DFT results

Within TPSSh, BeCdSi$_{2}$As$_{4}$ in I-4, No. 82 (uniaxial [001] strain of -2.25%) is found to have a computed band gap of 1.72 eV.